Simulation summary

compound	case	functional	remark	result
amorphous Al2O3 film surface with an areal OH density of 7.2/nm²	reaction C8H17S* + H* → OctSH at a full inhibitor layer of 1-octanethiol (bound by OctSH + OH* → C8H17S* + H2O; 4.5 per nm²), 1.11 nm² supercell	transition-state theory on rev-vdW-DF2//r2SCAN+rVV10	r2SCAN+rVV10 missed its lab check on layers' densities and losses; one patch of a glass that a learned potential made; the slab has a lower form	Arrhenius activation energy for desorption of the gaseous product at 250 °C 1.03 eV; log10 k_des (k_des in s⁻¹) for the gaseous product at 250 °C 10.6
methylated amorphous SiO2 with 2.8 Si-CH3/nm² and 1.4 OH/nm² (model of SiOCH)	reaction O-H* + Ru(EtCp)(NC4H4) → O-Ru(EtCp)* + pyrrole (Ru(EtCp)(NC4H4) = (ethylcyclopentadienyl)(pyrrolyl)ruthenium) at a full inhibitor layer of acetic acid (bound by AcOH + OH* → C2H3O2* + H2O; 0.7 per nm²), 1.45 nm² supercell, gas pressure 10 Pa	transition-state theory on r2SCAN+rVV10	not checked against measurements; one patch of a glass that a learned potential made; the slab may have a lower form; with estimated vibrations	Arrhenius activation energy for desorption of the gaseous product at 250 °C 0.90 eV; log₁₀ of the Arrhenius prefactor for desorption of the gaseous reaction product, in s⁻¹, at 250 °C 17.4; log10 k_des (k_des in s⁻¹) for the gaseous product at 250 °C 8.8
amorphous HfO2 with 6.7 OH per nm²	reaction O-H* + HfI4 → O-HfI3* + HI at a full inhibitor layer of bis(dimethylamino)dimethylsilane (bound by SiMe2(NMe2)2 + H* → SiC4H12N* + C2H7N; 1.7 per nm²), 1.19 nm² cell, gas at 10 Pa	transition-state theory on optB88-vdW//r2SCAN+rVV10	not checked against measurements; includes a rearrangement of the surface; one patch of a glass that a learned potential made; other bonds change too; with estimated vibrations	Arrhenius activation energy for desorption of the gaseous product at 250 °C 0.44 eV; log10 k_des (k_des in s⁻¹) for the gaseous product at 250 °C 11.2
NH2/NH-terminated amorphous Si3N4 (4.3 NH2/nm², 4.3 NH/nm²)	reaction NH2* + EtSH → SEt* + NH3 (EtSH = ethanethiol), 1.16 nm² supercell, gas pressure 10 Pa	transition-state theory on optB88-vdW//r2SCAN+rVV10	not checked against measurements; its edge-sharing tetrahedra may be unusually reactive; one patch of a glass that a learned potential made; the slab has a lower form	Arrhenius activation energy for desorption of the gaseous product at 250 °C 0.42 eV; log10 k_des (k_des in s⁻¹) for the gaseous product at 250 °C 10.7
bare (110) face of tungsten	reaction [O]* + Mo(CO)6 → [O]Mo(CO)5* + CO at a full inhibitor layer of CF3COOH (bound by CF3COOH → C2OF3* + O* + ½ H2; 3.4 per nm²), 1.48 nm² supercell, gas pressure 10 Pa	transition-state theory on r2SCAN+rVV10	not checked against measurements; with estimated vibrations	Arrhenius activation energy for desorption of the gaseous product at 250 °C 0.95 eV; log₁₀ of the Arrhenius prefactor for desorption of the gaseous reaction product, in s⁻¹, at 250 °C 18.0; log10 k_des (k_des in s⁻¹) for the gaseous product at 250 °C 8.8
native oxide of tungsten, modeled as amorphous WO3 with 4.1 OH per nm²	reaction O-H* + Ru(acac)2(CO)2 → O-Ru(acac)(CO)2* + Hacac (Ru(acac)2(CO)2 = bis(acetylacetonato)dicarbonylruthenium), 1.46 nm² supercell, gas pressure 10 Pa	transition-state theory on HSE06-D3(BJ)//r2SCAN+rVV10	not checked against measurements; one patch of a glass that a learned potential made	Arrhenius activation energy for desorption of the gaseous product at 250 °C 0.82 eV; log10 k_des (k_des in s⁻¹) for the gaseous product at 250 °C 10.7
OH-covered Cu2O(100) (5.6 bridging OH per nm²), a model for native Cu oxide	reaction Ru(cymene)(chd) → Ru(cymene)* + chd (with one of the surface's OH pulled off it and onto the Ru in the product's settled form; Ru(cymene)(chd) = (1,3-cyclohexadiene)(p-cymene)ruthenium), 1.43 nm² supercell, gas pressure 10 Pa	transition-state theory on rev-vdW-DF2//r2SCAN+rVV10	not checked against measurements; with estimated vibrations	Arrhenius activation energy for desorption of the gaseous product at 250 °C 0.62 eV; log10 k_des (k_des in s⁻¹) for the gaseous product at 250 °C 10.0
hydroxylated monoclinic ZrO2(-111), with 4.5 bridging OH per nm²	reaction O-H* + Mo(MeCp)(CO)2(NO) → O-Mo(CO)2(NO)* + MeCpH (Mo(MeCp)(CO)2(NO) = dicarbonyl(methylcyclopentadienyl)(nitrosyl)molybdenum), 1.33 nm² cell, gas at 10 Pa	transition-state theory on optB88-vdW//r2SCAN+rVV10	not checked against measurements; with estimated vibrations	Arrhenius activation energy for desorption of the gaseous product at 250 °C 0.50 eV; log10 k_des (k_des in s⁻¹) for the gaseous product at 250 °C 12.5
amorphous Ta2O5 film surface with an areal OH density of 4.7/nm²	reaction C5H7O2* + H2O → Hacac + OH* at a full inhibitor layer of acetylacetone (enol) (bound by Hacac + OH* → C5H7O2* + H2O; 3.1 per nm²), 1.27 nm² supercell, gas pressure 10 Pa	transition-state theory on rev-vdW-DF2//r2SCAN+rVV10	r2SCAN+rVV10 missed its lab check on layers' densities and losses; one patch of a glass that a learned potential made; the slab has a lower form; with estimated vibrations	Arrhenius activation energy for desorption of the gaseous product at 250 °C 1.11 eV; log10 k_des (k_des in s⁻¹) for the gaseous product at 250 °C 8.9
AlN(0001) with three NH2 and one NH3 per four surface Al atoms	reaction N-H* + HfCl4 → N-HfCl3* + HCl, 1.00 nm² supercell, gas pressure 10 Pa	transition-state theory on ωB97M-V//r2SCAN+rVV10	not checked against measurements; the polar slab has an unscreened field	Arrhenius activation energy for desorption of the gaseous product at 250 °C 0.33 eV; log10 k_des (k_des in s⁻¹) for the gaseous product at 250 °C 11.7
bare (111) face of copper	reaction [C6H5S]* + HfCp(NMe2)3 → NMe2* + [C6H5S]Hf(C5H5)(NMe2)2 (HfCp(NMe2)3 = (cyclopentadienyl)tris(dimethylamido)hafnium) at a full inhibitor layer of benzenethiol (bound by PhSH → C6H5S* + ½ H2; 5.4 per nm²), 1.48 nm² supercell, gas pressure 10 Pa	transition-state theory on optB88-vdW//r2SCAN+rVV10	not checked against measurements; a surface atom is drawn up, over an unknown barrier; with estimated vibrations	Arrhenius activation energy for desorption of the gaseous product at 250 °C 1.94 eV; log10 k_des (k_des in s⁻¹) for the gaseous product at 250 °C -0.5
TiN(111) surface with a full O monolayer at bulk-continuation N sites, one in three O present as O-H	reaction O-H* + MoCl5 → O-MoCl4* + HCl at a full inhibitor layer of trimethoxy(propyl)silane (bound by Si(nPr)(OMe)3 + H* → SiC5H13O2* + CH4O; 1.8 per nm²), 1.62 nm² supercell, gas pressure 10 Pa	transition-state theory on rev-vdW-DF2//r2SCAN+rVV10	not checked against measurements; each molecule is taken to wait as the bound ion; with estimated vibrations	Arrhenius activation energy for desorption of the gaseous product at 400 °C 0.25 eV; log10 k_des (k_des in s⁻¹) for the gaseous product at 400 °C 12.7